- monoclinic HfO2, Hf-site In neighboring Hf-site Y, charge -1, spin 1/2, about C1 symmetry, nucleus: Hf with 7 O at 2.06 to 2.16 Å, 2.1 Å from the atom with the most spin: HSE06 (remark: this charge is never the stable one; the isotropic part lacks core polarization) A_iso(¹⁷⁷Hf) -21.5 MHz, dipolar ¹⁷⁷Hf hyperfine coupling constant T (A∥ = a_iso + 2T) -0.68 MHz